HSE06 gives interstitial O atom in the vicinity of the a-Al<sub>2</sub>O<sub>3</sub>/a-InGaZnO<sub>4</sub> interface (4.4 Å from interface 1 in a-InGaZnO<sub>4</sub>, bonded to 2 O for q = +2 and to 2 Ga + 1 Zn for q = -2) (remark: one site in one model; a metastable level; includes a wider rearrangement of the stack; its depth differs with its charge; this method missed its lab check) an ε(+2/+1) − E<sub>VBM</sub>, a-InGaZnO<sub>4</sub> of 1.05 eV, an E<sub>c</sub> − E(+2/+1), amorphous InGaZnO<sub>4</sub> of 1.57 eV, an ε(+2/+1) − E<sub>VBM</sub>, a-Al<sub>2</sub>O<sub>3</sub> of 0.64 eV and an E<sub>c</sub> − E(+2/+1), amorphous Al<sub>2</sub>O<sub>3</sub> of 4.80 eV.
PBEsol ΔSCF on r2SCAN geometries predicts that an O atom (bonded to 2 Zr at 1.99 to 2.18 Å and 1 La at 2.19 Å; bonded to the added La; 2.6 Å into the monoclinic ZrO2(010) from the electrode's outer plane) at La on Ti's site (0.6 Å outside the electrode's outer plane) in a stack of O-enriched TiN(001)/monoclinic ZrO<sub>2</sub>(010)/TiN(001) heterostructure (O excess of 5.5 nm⁻²) (remark: atoms' shifts narrowly missed their lab check; one small model of the interface) has an O 1s core-level shift relative to the same atom in the defect-free structure of 0.03 eV, an O 1s binding-energy shift excluding final-state screening, vs. the same atom with no defect of -0.38 eV and a final-state contribution to the O 1s core-level shift relative to the same atom without the defect of 0.41 eV.
HSE06 (relaxed in HSE06) predicts that missing oxygen atom in amorphous In-Sn-Zn oxide with In, Sn and Zn in the atomic ratio 3:1:2 (mean over sites, E<sub>F</sub> = E<sub>c</sub>, versus ½O<sub>2</sub>) (remark: a learned potential made the glass; not checked against measurements) has an E<sub>f</sub> (q = +2) of 2.22 eV.
HSE06 on r2SCAN+rVV10 geometries gives monoclinic (P21/c) HfO2 with Mg on 6.25% of the cation sites and Nb on 12.5% of the cation sites (stress-free, one quasi-random Hf26Nb4Mg2O64 cell) (remark: not checked against measurements) a top of the occupied states relative to that of the polar Pca2_1 phase, anion-aligned of -0.20 eV and a lowest unoccupied level relative to that of the polar Pca21 phase, aligned at the anions of 0.04 eV.
HISS gives S_Si + H near the Si<sub>3</sub>N<sub>4</sub>/Si(001) interface (3.3 Å on the silicon side of interface no. 1) (remark: one site in one model; includes a wider rearrangement of the stack; the same calculation in HSE06 missed its lab check) a +1/0 trap level above the silicon valence band edge of 0.78 eV and a 0/-1 trap level above the silicon valence band edge of 1.25 eV.
r2SCAN+rVV10 on rev-vdW-DF2 geometries predicts that an ordered monolayer of the alkyne C12H5F17 (R-C≡CH → RCC* + ½ H2, R = 1H,1H,2H,2H-perfluorodecyl) on clean platinum (111) surface (molecules packed at 3.75 per nm², 1 to a cell) (remark: this kind of calculation missed its lab check; such changes were mostly too negative) has a change in work function after coating (Δφ) of -0.52 eV.
rev-vdW-DF2 gives O-precovered Rh(211) (15.0 O per nm²) with adsorbed RhCl (surface cell area 1.07 nm²) (remark: this method missed its lab check on clean surfaces; the surface itself rearranges; the layer rearranges into a higher form than its reference, and a lower one may exist; the search may have missed a lower arrangement of the layer) a formation energy relative to Rh(s), HCl(g) and H<sub>2</sub>(g) of 0.11 eV and a change in adsorption energy relative to the clean surface (positive = weaker binding) of 1.28 eV.
ωB97M-V//ωB97X-D3(BJ) predicts that the gas-phase protolysis Ti(N(CH3)2)2Cl2 + HI → Ti(N(CH3)2)2ClI + HCl (remark: this method missed its lab check on transition metals' reaction enthalpies) has a Δ<sub>r</sub>H(298 K) of 9.3 kJ mol⁻¹, a Gibbs free energy of the products relative to the reactants at 100 °C and 1 bar of 11.8 kJ mol⁻¹, a Gibbs free energy of the products relative to the reactants at 200 °C and 1 bar of 12.7 kJ mol⁻¹, a Gibbs free energy of the products relative to the reactants at 300 °C and 1 bar of 13.5 kJ mol⁻¹ and a Gibbs free energy of the products relative to the reactants at 400 °C and 1 bar of 14.5 kJ mol⁻¹.
r2SCAN with half a core hole predicts that an O atom (of a hydroxyl; neighbours Ga at 1.91 Å (which has 4 O), In at 2.25 Å (5 O), Zn at 2.45 Å (5 O); H at 0.982 Å; 0.98 Å from the defect) at interstitial H (charge +1; as a hydroxyl; nearest metals Ga at 2.5 Å, In at 2.7 Å, In at 2.9 Å, Zn at 3.1 Å and Ga at 3.1 Å) in a-In–Ga–Zn–O with cation ratio In:Ga:Zn = 2:3:1 (convolved with a 1 eV broadening function, energies calibrated on the observed peak of ZnO) (remark: such values missed their lab check; a learned potential made the glass) has an oxygen K-edge XAS onset (0.25 Mb cross-section threshold) of 533.66 eV, an O K-edge absorption centroid position in the 528–548 eV window of 540.10 eV and an energy position E<sub>max</sub> of the only O K-edge XAS maximum of 539.3 eV.
r2SCAN+rVV10 gives polar orthorhombic (Pca21) HfO2 with Y on 6.25% of the cation sites, Gd on 6.25% of the cation sites and compensating vacancies on 3.12% of the O sites (stress-free, one quasi-random Hf28Y2Gd2O62 cell, uniform polarization reversal with the polar and spacer layers swapping roles) (remark: not checked against measurements) a transition-state energy for polarization switching, relative to the initial polar state of 47.7 meV per formula unit, an energy of the polarization-reversed state with respect to the starting state, for a fixed dopant arrangement of 39.8 meV per formula unit and a ½ΔP on switching, c-axis component of 43.1 μC cm⁻².
DD-PBE0 on HSE06 geometries gives the (v<sub>O</sub>–B<sub>Mg</sub>) defect complex in MgO (magnesium monoxide) (charge 0, spin 1/2, about Cs symmetry, nucleus: Mg with 5 O at 2.05 to 2.13 Å and 1 B at 2.48 Å, 2.48 Å from the atom with the most spin, mean of 2 alike) a ²⁵Mg nuclear quadrupole coupling constant of -1.02 MHz and a local spin population from Voronoi analysis of 0.052 electrons.
ωB97M-V/SMD//B3LYP-D4 predicts that the aqueous oxidation of the Si-Si bond of Si(BH3⁻)(SiH3)(OH)-SiH3 (a cluster model of silicon with boron) by peracetic acid (3 additional explicit water molecules, 1 M etchant, single-step oxidation) (remark: this method missed its lab check) has an electronic energy of the transition state relative to the separated reactants (2 Si-O bonds form, Si-Si breaks, O-O breaks and 2 H transfers) of 39.8 kJ/mol.
PBEsol predicts that the band of the Si-O stretch of OH bonded to Hf and Si (one mode per cell) at the reacting site after the step O-HfBr3* + NH3 → O-HfBr2(NH2)* + HBr (earlier: HfBr4 binds at O-H and loses Br as HBr) on low-cristobalite SiO<sub>2</sub>(101) (single-silanol coverage: 4.9 nm⁻²) (cell area 1.6 nm²) (remark: not checked against measurements; another conformer than in r2SCAN+rVV10; the product may have lower forms) has an absolute IR intensity A per cell (E-field perpendicular to the surface) of 58 km/mol.
r2SCAN+rVV10 gives the band of the bend of NH bonded to two Si (the 3rd highest in wavenumber of 3 such; one mode per cell) at the reacting site after the step N-HfCl3* + NH3 → N-HfCl2(NH2)* + HCl (earlier: HfCl4 binds at N-H and loses Cl as HCl) on β-Si<sub>3</sub>N<sub>4</sub>(0001) surface terminated with 6.0 NH<sub>2</sub> and 6.0 NH per nm² (cell area 1.5 nm²) (remark: such values missed their lab check in r2SCAN+rVV10; the product may have lower forms; less sure, as it couples to atoms that were held) an ω<sub>harm</sub> of 709 cm-1 and a harmonic band position after H → D exchange of 507 cm-1.
LAK on r2SCAN geometries gives the 48 In atoms in amorphous In-Ga oxide (In:Ga = 2:1) (defect-free, quenched sample 8) (remark: such values missed their lab check, which had only other elements; a learned potential made the glass) a mean absolute ¹¹⁵In quadrupolar coupling constant C_Q over all sites of 215 MHz, an average absolute nuclear quadrupole coupling constant (C_Q) of ¹¹⁵In for the 14 sites with 5-fold oxygen coordination of 218 MHz, an average absolute nuclear quadrupole coupling constant (C_Q) of ¹¹⁵In for the 30 sites with 6-fold oxygen coordination of 214 MHz and an average absolute nuclear quadrupole coupling constant (C_Q) of ¹¹⁵In for the 4 sites with 7-fold oxygen coordination of 218 MHz.
HSE06 gives the Pt<sub>Zn</sub> defect in ZnO (zinc monoxide) (charge -1, spin 1/2, about Cs symmetry, nucleus: O with 4 Zn at 1.94 to 1.99 Å, 3.18 Å from the atom with the most spin) a p contribution to the site's PAW-sphere spin magnetisation of 0.008 electrons.
HSE06 ΔSCF on r2SCAN geometries gives an O atom (neighbours Zn at 2.02 Å (which has 4 O), Zn at 2.08 Å (4 O), In at 2.13 Å (5 O), In at 2.44 Å (6 O), In at 2.45 Å (5 O); 2.45 Å from the defect) at interstitial H (charge -1; as H on metal; nearest metals In at 1.9 Å, In at 1.9 Å, Zn at 2.3 Å, In at 2.7 Å and Ga at 3.3 Å) in a-In–Ga–Zn–O with cation ratio In:Ga:Zn = 3:2:1 (remark: not checked against measurements; a learned potential made the glass; usually not the lowest form at this charge; without the cell's charged background, about 0.2 eV higher per unit of positive charge) an O 1s binding energy relative to the average for oxygen in the defect-free film of -0.46 eV.
r2SCAN predicts that an In atom (bonded to 5 O; 3.75 Å from the defect) at an O vacancy (charge 0; the missing O was bonded to 1 In and 3 Zn; nearest metals In at 1.5 Å, Zn at 1.9 Å, Zn at 2.2 Å, Zn at 2.9 Å and Zn at 3.3 Å) in amorphous In-Zn oxide (In:Zn = 1:1) (remark: not checked against measurements; a learned potential made the glass; with the core hole its sign may differ) has an In 1s binding energy shift in the initial-state approximation, relative to the In mean in the pristine film of 0.23 eV and an In 1s binding energy shift in the initial-state approximation, relative to the same atom without the defect of -0.15 eV.
HSE06 ΔSCF on r2SCAN geometries predicts that Zr on La's site next to a vacancy of O in hexagonal La2O3 (P-3m1) (charge +1, on the O site with 6 La at 2.73 Å, atom: O with 1 Zr at 2.23 Å, 4 La at 2.68 to 2.80 Å and 2 O at 2.78 to 2.80 Å, 2.2 Å from the defect) (remark: such values missed their lab check) has an O 1s BE shift referenced to the same crystallographic site in the pristine host of 0.27 eV and an O 1s core-level shift with respect to the site-averaged pristine bulk value of 0.01 eV.
PBE0-D3(BJ)/SMD//B3LYP-D4 with no outer waters predicts that the aqueous conversion of [Sn(NH2OH)(H2O)4]²⁺ (roughly square pyramidal, singlet, ligand bound by 1 O on N, protonated at amine N) to [Sn(NH2OH)(H2O)3]²⁺ (seesaw, singlet, ligand bound by 1 O on N, protonated at amine N) (balanced by liquid water; ligand, in any protonation state: hydroxylamine) (remark: not checked against measurements) has a standard Gibbs energy change at 25 °C of -0.9 kJ mol⁻¹.
ωB97X-D3(BJ) predicts that the reaction of SiF<sub>2</sub>(OH)<sub>2</sub> with H<sub>2</sub>O to form SiF(OH)<sub>3</sub> and HF in the gas phase has an internuclear separation of the reacting Si–F bond in the first reactant of 1.58 Å, a Mayer bond order of the first reactant's reacting silicon–fluorine bond of 1.16, a Hirshfeld charge of Si in the first reactant of 0.62 e, a bond distance d(H–O) (reactant 2, reacting bond) of 0.96 Å and a Mayer bond order of the second reactant's reacting hydrogen–oxygen bond of 1.00.
HSE06 gives an N vacancy with added F near the interface of Si2N2O on Si(001) (0.2 Å into the Si from interface 1) (remark: one site in one model) a M<sub>tot</sub> (spin) for charge state +2 of 0.00 μ_B, a shortest interatomic distance from the F atom to a bonded neighbour, Si, charge state +2 of 1.649 Å and a net atomic charge on the F atom from IAO population analysis, charge state +2 of -0.50 e.
r2SCAN-D4/SMD//B3LYP-D4 with 12 explicit outer waters gives the aqueous equilibrium [Au(C2HO4)(H2O)3]²⁺ ⇌ [Au(C2O4)(H2O)2]⁺ + H2O + H⁺ (ligand, in any protonation state: oxalate) (remark: the same calculation in ωB97M-V/SMD missed its lab check; the method's mean absolute error on like measurements is 2.6 log units; a species may have a lower form) a negative base-10 logarithm of the acid dissociation constant at 25 °C of -7.6.
rev-vdW-DF2 gives Mo(C<sub>6</sub>H<sub>6</sub>)<sub>2</sub> adsorbed on Si-terminated tetragonal MoSi<sub>2</sub>(112) precovered with 1.2 C<sub>6</sub>H<sub>6</sub> per nm² (surface cell area 1.65 nm²) (remark: an adsorbed state may be short-lived) a longest molybdenum-carbon bond length in the adsorbate of 2.33 Å and a longest C–C bond in the adsorbed species of 1.43 Å.